formula & space group & case & functional & remark & γ_surf [J/m^2] \\
\hline
V2Se3 & P-1, No. 2 & (100) face, 12.3-Å-thick slab & DFT (PBEsol) & not the ground state; doubtful & 0.95 \\
Hf5Ru4In & P4/mmm, No. 123 & (110) face, 9.0-Å-thick slab & HISS & doubtful: it includes the strain energy of another functional's geometry & 2.36 \\
Cd5SSe3Te & R3m & (11-20) surface, 8.6 Å film & PBEsol+D3 & doubtful: it includes the strain energy of another functional's geometry & 0.49 \\
NaBC & P63/mmc & (11-20) surface, 5.6 Å film & r2SCAN+D3(BJ)-ATM & - & 1.67 \\
MgLaNi2As2 & P-3m1, No. 164 & (11-20) face, 8.2-Å-thick slab & DFT (PBEsol) & - & 1.19 \\
Cu2SiS3 & Cmc21 & (110) surface, 5.4 Å film & hybrid DFT (HSE06) & - & 0.38 \\
In4GaTe4Se & Imm2, No. 44 & (100) face, 8.5-Å-thick slab & hybrid DFT (HSE06) & doubtful: it includes the strain energy of another functional's geometry & 0.23 \\
TiCu2Al & P63/mmc, No. 194 & (10-10) face, 10.6-Å-thick slab & DFT (PBEsol) & - & 2.47 \\
ScCoP & Pnma, No. 62 & (010) face, 7.4-Å-thick slab & MACE-MPA-0 (machine-learned potential) & - & 2.08 \\
NiZnAl4 & I41/amd, No. 141 & (110) face, 4.1-Å-thick slab & hybrid DFT (HSE06) & doubtful: it includes the strain energy of another functional's geometry & 1.29 \\
Pd4NiIn5 & P4/mmm & (101) surface, 12.6 Å film & hybrid DFT (HSE06) & doubtful: it includes the strain energy of another functional's geometry & 1.30 \\
MnP-type palladium monogermanide & Pnma, No. 62 & (110) face, 4.5-Å-thick slab & SOGGA & doubtful: it includes the strain energy of another functional's geometry & 1.43 \\